First-principles data

With r2SCAN+rVV10, we obtain for amorphous Si63B37 oxynitride with 52% N (remark: a learned potential made the glass) an average Born dynamical charge of boron of 2.03 e, an average Born dynamical charge of nitrogen of -2.07 e, an average Born dynamical charge of oxygen of -1.80 e and an average Born dynamical charge of silicon of 3.26 e.